{"compound": "LaY", "space_group": "No. 166", "system": "(10-10) surface plane, t_film = 7.4 Å", "method": "DFT-PBE", "surface energy [J m-2]": 0.93}
{"compound": "Li4NH (lithium nitride hydride)", "space_group": "No. 88", "system": "(001) surface plane, t_film = 7.4 Å", "method": "DFT-r2SCAN", "surface energy [J m-2]": 0.89}
{"compound": "rock-salt cesium fluoride", "space_group": "No. 225", "system": "(110) surface plane, t_film = 17.1 Å", "method": "RPBE", "remark": "doubtful: it includes the strain energy of another functional's geometry", "surface energy [J m-2]": 0.15}
{"compound": "ε-Hf3N2", "system": "(11-20) surface plane, t_film = 9.7 Å", "method": "DFT-PBE", "surface energy [J m-2]": 2.40}
{"compound": "Ga5P2As2Sb", "space_group": "No. 160", "system": "(11-20) surface plane, t_film = 8.1 Å", "method": "DFT (LDA)", "remark": "doubtful: it includes the strain energy of another functional's geometry", "surface energy [J m-2]": 0.75}
{"compound": "Na2S (sodium sulfide)", "space_group": "No. 62", "system": "(010) surface plane, t_film = 6.5 Å", "method": "PET-OMAD-S (machine-learned potential)", "surface energy [J m-2]": 0.48}
{"compound": "PbSiGe2", "space_group": "Cm", "system": "(010) surface, 4.2 Å film", "method": "DFT-r2SCAN", "remark": "doubtful: it includes the strain energy of another functional's geometry", "surface energy [J m-2]": 0.67}
{"compound": "RuCuAl4", "space_group": "No. 166", "system": "(11-20) surface plane, t_film = 8.2 Å", "method": "DFT-PBEsol", "surface energy [J m-2]": 1.52}
{"compound": "Ti2CoCuSb2", "space_group": "No. 160", "system": "(11-20) surface plane, t_film = 4.2 Å", "method": "MACE-MPA-0 (machine-learned potential)", "surface energy [J m-2]": 1.18}
{"compound": "rutile SnO2", "space_group": "P42/mnm", "system": "(100) surface, 7.2 Å film", "method": "MACE-MPA-0+D3(BJ) (machine-learned potential)", "surface energy [J m-2]": 1.48}
{"compound": "AgAl", "space_group": "No. 187", "system": "(11-20) surface plane, t_film = 8.9 Å", "method": "PBE+D3(BJ)", "remark": "doubtful: it includes the strain energy of another functional's geometry", "surface energy [J m-2]": 1.34}
{"compound": "WMo", "space_group": "No. 65", "system": "(100) surface plane, t_film = 7.9 Å", "method": "DFT-PBEsol", "remark": "doubtful: it includes the strain energy of another functional's geometry", "surface energy [J m-2]": 4.09}
{"compound": "WMoN2", "space_group": "No. 194", "system": "(11-20) surface plane, t_film = 7.0 Å", "method": "DFT (LDA)", "surface energy [J m-2]": 2.86}
{"compound": "GeSiO4", "space_group": "No. 65", "system": "(010) surface plane, t_film = 15.3 Å", "method": "DFT-PBE", "surface energy [J m-2]": 0.97}
{"compound": "Cu3Ni", "space_group": "Pm-3m", "system": "(111) surface, 6.1 Å film", "method": "MACE-MPA-0 (machine-learned potential)", "surface energy [J m-2]": 1.39}
{"compound": "Sc3AlN4", "space_group": "No. 166", "system": "(11-20) surface plane, t_film = 4.6 Å", "method": "optB88-vdW", "remark": "doubtful: it includes the strain energy of another functional's geometry", "surface energy [J m-2]": 3.21}
{"compound": "L10 NiPt", "system": "(110) surface plane, t_film = 17.1 Å", "method": "vdW-DF-cx", "surface energy [J m-2]": 2.81}
{"compound": "Hf2GeSi3", "space_group": "C2", "system": "(100) surface, 4.4 Å film", "method": "DFT-PBE", "remark": "doubtful: it includes the strain energy of another functional's geometry", "surface energy [J m-2]": 1.45}
{"compound": "NbAs", "space_group": "I41md", "system": "(110) surface, 6.1 Å film", "method": "DFT-PBE", "remark": "doubtful: it includes the strain energy of another functional's geometry", "surface energy [J m-2]": 1.81}
{"compound": "hexagonal lanthanum oxide", "space_group": "No. 164", "system": "(0001) surface plane, t_film = 6.0 Å", "method": "DFT-PBEsol", "surface energy [J m-2]": 0.77}
{"compound": "h-BN-type magnesium oxide", "system": "(11-20) surface plane, t_film = 3.5 Å", "method": "DFT (LDA)", "remark": "doubtful: it includes the strain energy of another functional's geometry", "surface energy [J m-2]": 1.46, "measured": "MgO (phase not stated): surface energy = 1.2 J/m² (single crystal, effective cleavage initiation energy, approximate mean, precracked and tested at 77 K, double-cantilever beam cleavage)"}
{"compound": "InBSb2", "space_group": "No. 156", "system": "(11-20) surface plane, t_film = 8.1 Å", "method": "PET-MAD-S 1.6 (machine-learned potential)", "surface energy [J m-2]": 0.25}
{"compound": "hexagonal yttrium oxysulfide", "space_group": "No. 164", "system": "(11-20) surface plane, t_film = 7.5 Å", "method": "MACE-MPA-0 (machine-learned potential)", "surface energy [J m-2]": 1.10}
{"compound": "CoB (cobalt monoboride)", "space_group": "No. 63", "system": "(010) surface plane, t_film = 10.7 Å", "method": "SevenNet-l3i5 (machine-learned potential)", "surface energy [J m-2]": 2.37}
{"compound": "LiF (lithium fluoride)", "space_group": "No. 225", "system": "(110) surface plane, t_film = 10.1 Å", "method": "DFT-PBE", "surface energy [J m-2]": 0.75, "measured": "LiF (Fm-3m): surface energy = 0.34 J/m² (experimental)"}
{"compound": "ZrCrCN", "space_group": "No. 156", "system": "(11-20) surface plane, t_film = 9.1 Å", "method": "PET-OMat-S (machine-learned potential)", "surface energy [J m-2]": 0.99}
{"compound": "BeO", "space_group": "P42/mnm", "system": "(001) surface, 4.0 Å film", "method": "PBE+D3", "remark": "doubtful: it includes the strain energy of another functional's geometry", "surface energy [J m-2]": 2.17}
{"compound": "TaW", "space_group": "No. 65", "system": "(010) surface plane, t_film = 9.2 Å", "method": "RPBE", "remark": "doubtful: it includes the strain energy of another functional's geometry", "surface energy [J m-2]": 2.52}
{"compound": "GaVC2", "space_group": "R3m", "system": "(11-20) surface, 9.8 Å film", "method": "DFT (LDA)", "remark": "doubtful: it includes the strain energy of another functional's geometry", "surface energy [J m-2]": 2.17}
{"compound": "CaCd2As2", "space_group": "No. 164", "system": "(11-20) surface plane, t_film = 6.7 Å", "method": "PBE+D3", "remark": "doubtful: it includes the strain energy of another functional's geometry", "surface energy [J m-2]": 0.88}
{"compound": "BiSbTe4", "space_group": "No. 12", "system": "(010) surface plane, t_film = 9.2 Å", "method": "DFT-r2SCAN", "remark": "doubtful: it includes the strain energy of another functional's geometry", "surface energy [J m-2]": 0.12}
{"compound": "chalcopyrite BeSiN2", "space_group": "I-42d", "system": "(110) surface, 5.8 Å film", "method": "DFT-PBE", "surface energy [J m-2]": 2.35}